Simulation summary

amorphous oxide with a metal composition of In:Ga:Zn = 2:1:3, Ga atom (with a share of the trapped electrons; neighbours O at 1.83, 1.89 and 1.95 Å; nearest metal In at 2.63 Å; 2.14 Å from the defect) at an O vacancy holding one H (charge -1; as H on metal; the missing O was bonded to 2 In, 1 Ga and 1 Zn; nearest metals In at 2.1 Å, Zn at 2.1 Å, Ga at 2.1 Å, In at 2.2 Å and Zn at 3.3 Å) by HSE06 ΔSCF on r2SCAN geometries (remark: not checked against measurements; a learned potential made the glass; metals trap two of the electrons, and in HSE06 such forms are almost never as stable as charge +1; includes a lasting rearrangement of the glass; without the cell's charged background, about 0.2 eV higher per unit of positive charge) → core-level Ga 2p binding-energy shift (relative to its element's mean in the defect-free film) -0.24 eV
amorphous oxide with a metal composition of In:Ga:Zn = 1:3:6, nearest metal to an H on metal at an O vacancy holding two H (charge 0) by r2SCAN ΔSCF (remark: not checked against measurements; a learned potential made the glass; some sites include a lasting rearrangement of the glass) → core-level Ga 2p binding-energy shift (relative to its element's mean in the defect-free film, mean over 4 sites where that is Ga) 0.10 eV, core-level Ga 2p binding-energy shift (relative to its element's mean in the defect-free film, lowest of 4 sites where that is Ga) -0.25 eV, core-level Ga 2p binding-energy shift (relative to its element's mean in the defect-free film, highest of 4 sites where that is Ga) 0.51 eV, scatter (1σ) of the core-level Ga 2p binding-energy shift (over 4 sites where that is Ga) 0.31 eV
Ga-Zn-O in the amorphous phase (Ga:Zn at. ratio 5:1), Ga atom (neighbours O at 1.88, 1.88, 1.90 and 2.28 Å; H at 1.61 Å; nearest metal Ga at 2.97 Å; 1.61 Å from the defect) at an O vacancy holding one H (charge +1; as H on metal; the missing O was bonded to 3 Ga; nearest metals Ga at 1.8 Å, Ga at 2.2 Å, Ga at 2.4 Å, Ga at 3.3 Å and Ga at 3.5 Å) by r2SCAN ΔSCF (remark: not checked against measurements; a learned potential made the glass; without the cell's charged background, about 0.2 eV higher per unit of positive charge) → core-level Ga 2p binding-energy shift (relative to its element's mean in the defect-free film) 0.29 eV
amorphous oxide with a metal composition of In:Ga:Zn = 1:2:1, Ga atom (neighbours O at 1.75, 1.83, 1.84 and 2.17 Å; nearest metal Ga at 2.77 Å; 2.64 Å from the defect) at an O vacancy (charge +2; the missing O was bonded to 3 Ga; nearest metals Ga at 2.5 Å, Ga at 2.6 Å, Ga at 2.8 Å, Zn at 3.5 Å and Ga at 3.6 Å) by HSE06 ΔSCF on r2SCAN geometries (remark: not checked against measurements; a learned potential made the glass; includes a lasting rearrangement of the glass; without the cell's charged background, about 0.2 eV higher per unit of positive charge) → core-level Ga 2p binding-energy shift (relative to its element's mean in the defect-free film) 0.47 eV
amorphous In-Ga-Zn oxide (In:Ga:Zn = 2:1:1), Ga atom (neighbours O at 1.79, 1.85, 1.87 and 1.88 Å; nearest metal In at 2.99 Å), defect-free, quenched sample 7 by r2SCAN ΔSCF (remark: not checked against measurements; a learned potential made the glass) → core-level Ga 2p binding-energy shift (relative to its element's mean in the defect-free film) -0.09 eV
low-density non-crystalline InGaZnO<sub>4</sub> (mass density 4.75 g/cm³), Ga atom (neighbours O at 1.85, 1.86, 2.02 and 2.09 Å; H at 1.72 Å; nearest metal Zn at 2.91 Å; 1.72 Å from the defect) at interstitial H (charge -1; as H on metal; nearest metals Ga at 1.7 Å, Zn at 1.7 Å, Zn at 3.4 Å, In at 3.6 Å and Zn at 3.6 Å) by HSE06 ΔSCF on r2SCAN geometries (remark: not checked against measurements; a learned potential made the glass; usually not the lowest form at this charge; without the cell's charged background, about 0.2 eV higher per unit of positive charge) → core-level Ga 2p binding-energy shift (relative to its element's mean in the defect-free film) -0.53 eV
monoclinic gallia, sulfur substituting for oxygen (S<sub>O</sub>), charge 0, on the O site with 3 Ga at 1.84 to 1.94 Å, atom: Ga with 3 O at 1.82 to 1.85 Å and 1 S at 2.18 Å, 2.2 Å from the defect by r2SCAN ΔSCF (remark: such values missed their lab check, which had only other elements) → core-level Ga 2p binding-energy shift (relative to the same site in the perfect crystal) 0.05 eV, core-level Ga 2p binding-energy shift (relative to the mean over Ga's sites in the perfect crystal) 0.10 eV, initial-state part of the Ga 2p shift (relative to the same site in the perfect crystal) 0.33 eV, final-state (screening) part of the Ga 2p shift (relative to the same site in the perfect crystal) -0.28 eV
zinc-blende GaAs in F-43m, B on Ga's site, charge 0, atom: Ga with 4 As at 2.45 to 2.49 Å, 3.9 Å from the defect by r2SCAN ΔSCF (remark: such values missed their lab check, which had only other elements; one k-point can split like atoms by about 0.3 eV) → core-level Ga 2p binding-energy shift (relative to the perfect crystal) 0.01 eV, initial-state part of the Ga 2p shift (relative to the perfect crystal) 0.02 eV, final-state (screening) part of the Ga 2p shift (relative to the perfect crystal) -0.01 eV